With PBE0-D3(BJ)/SMD//B3LYP-D4, we obtain for the aqueous oxidation of the Si-Si bond of SiH2-SiH2 in the ring SiH2(SiH2)3 (a cluster model of amorphous silicon) by HO2⁻ (3 further explicit waters, etchant at 1 mol/L, an alternative to the lowest path found, multistep oxidation) (remark: this method missed its lab check) a Gibbs energy barrier at 25 °C (largest rise from the reactants or any minimum reached first) of 28.6 kJ/mol.

Calculations on F⁻-assisted hydrolysis of the Si–N bond in the silicon nitride cluster model SiF3-NHSiH3 in aqueous solution (associative alternative to the lowest reaction path identified, at 1 M etchant with 3 more explicit waters) with ωB97M-V/C-PCM//B3LYP-D4 (remark: this method missed its lab check; ωB97M-V's Si-N barriers are far below those from measured etch rates) yield a Gibbs energy barrier at 25 °C (largest rise from the reactants or any minimum reached first) of 31.0 kJ/mol.

With HSE06 hybrid DFT, we obtain for cation-substituted wurtzite AlN with 25 Mg and 25 Hf atoms per 100 cation sites and all dopants in every other cation layer perpendicular to the c axis (fully relaxed Al24Mg12Hf12N48 supercell) (remark: this method missed its lab check) a calculated band gap (counting any defect levels) of 2.5 eV.

With LAK on r2SCAN geometries, we obtain for an In atom (bonded to 5 O at 2.12 to 2.25 Å) in amorphous In-Ga oxide (In:Ga = 2:1) (defect-free, quenched sample 1) (remark: such values missed their lab check, which had only other elements; a learned potential made the glass; the sign means little, as η is near 1) a quadrupole coupling C_Q of ¹¹⁵In of -219 MHz.